Computed values

When monoclinic Rb2GeB4O9 in P21, no. 4 is calculated with r²SCAN shifted to the HSE06 gap, the refractive index at 589 nm (along b) is 1.55, the refractive index at 589 nm (at 21° from c) is 1.57 and the refractive index at 589 nm (at 21° from a) is 1.58.